GaAs in F-43m, Ge substituting for As at the Ga core of a 90° Shockley partial, Burgers vector 1/6⟨112⟩, line along ⟨110⟩, glide plane (111), core structure: glide set, with the double-period reconstruction, one defect per 16.0 Å of line / HSE06 on r2SCAN geometries (remark: not checked against measurements) / lowest-formation-energy charge state in the dislocation core, EF at midgap 1 e / most stable charge state in the bulk with the Fermi level at mid-gap -1 e
Ni atom inserted into amorphous La2Si2O7, Fermi level in the centre of the gap / PBEsol on r2SCAN geometries (remark: not checked against measurements; a learned potential made the glass) / stable charge state q 1 e
interstitial Ge atom in organosilicate glass (SiCOH) with CH3:Si = 1:1, Fermi level in the centre of the gap / DD-PBE0 on r2SCAN geometries (remark: not checked against measurements; the glass is a bond-switching model; no lower charge was tried) / stable charge state q 0.00 e
SiC in F-43m, Mo_Si at the Si core of the 90° Shockley partial dislocation, Burgers vector 1/6⟨112⟩, line along ⟨110⟩, glide plane (111), core structure: glide set, with the double-period reconstruction, one defect per 12.3 Å of line / HSE06 on r2SCAN geometries (remark: not checked against measurements) / lowest-formation-energy charge state in the dislocation core, EF at midgap 1 e / most stable charge state in the bulk with the Fermi level at mid-gap 1 e / core-site defect level (+1/0) above bulk Ev 1.16 eV / +2/+1 charge-state transition energy in the bulk crystal, away from the dislocation, referenced to the bulk valence band edge 0.61 eV / +1/0 charge-state transition energy in the bulk crystal, away from the dislocation, referenced to the bulk valence band edge 1.27 eV
added nickel atom in amorphous SiOₓ at x = 1.75, Fermi level in the centre of the gap / DD-PBE0 on r2SCAN geometries (remark: not checked against measurements; the glass is a bond-switching model) / stable charge state q 1 e
atomic Ni incorporated interstitially in a-C:H ([H] = 36 at.%), Fermi level in the centre of the gap / HSE06 on r2SCAN geometries (remark: not checked against measurements; the glass is a bond-switching model) / stable charge state q 0.00 e
CdTe in F-43m, Na on Cd's site at the perfect screw dislocation, Burgers vector 1/2⟨110⟩, line along ⟨110⟩, core structure: shuffle set, in the middle of a six-membered ring, one defect per 18.5 Å of line / HSE06 on r2SCAN geometries (remark: not checked against measurements) / lowest-formation-energy charge state in the dislocation core, EF at midgap -1 e / most stable charge state in the bulk with the Fermi level at mid-gap -1 e / core-site defect level (+1/-1) above bulk Ev 0.57 eV
Si in Fd-3m, interstitial Ca at the 90° Shockley partial, Burgers vector 1/6⟨112⟩, line along ⟨110⟩, glide plane (111), core structure: glide set, with the double-period reconstruction, one defect per 15.4 Å of line / HSE06 on r2SCAN geometries (remark: not checked against measurements) / lowest-formation-energy charge state in the dislocation core, EF at midgap 2 e / most stable charge state in the bulk with the Fermi level at mid-gap 2 e / core-site defect level (+2/+1) above bulk Ev 0.88 eV / +2/+1 charge-state transition energy in the bulk crystal, away from the dislocation, referenced to the bulk valence band edge 0.92 eV
Ta atom inserted into amorphous Si3N4, Fermi level in the centre of the gap / DFT-r2SCAN (remark: not checked against measurements; a learned potential made the glass; the guest binds to a flaw of the glass in some cells) / stable charge state q 1 e
ZnTe in F-43m, Na on Zn's site at the Te core of the 30° Shockley partial, Burgers vector 1/6⟨112⟩, line along ⟨110⟩, glide plane (111), lowest core structure found, one defect per 17.3 Å of line / HSE06 on r2SCAN geometries (remark: not checked against measurements) / lowest-formation-energy charge state in the dislocation core, EF at midgap 1 e / most stable charge state in the bulk with the Fermi level at mid-gap -1 e